Simulation summary

Compound; Symmetry; Case; Method; z_max − z_min of the non-H nuclei in the slab [Å]; Minimum pair distance r_min (H atoms omitted) [Å]
orthorhombic ordered Si0.5Ge0.5(1 0 0); Pnma, #62; slab thickness 9.8 Å, H-passivated; PBE; 7.301; 2.373